Within rev-vdW-DF2, ReTaTe₄ [Pmma, no. 51] is found to have a density of 9.371 g/cm³, a mean distance to the nearest neighbour of 2.727 Å, a lattice constant a of 14.15 Å, a lattice constant b of 3.574 Å and a lattice constant c of 6.149 Å.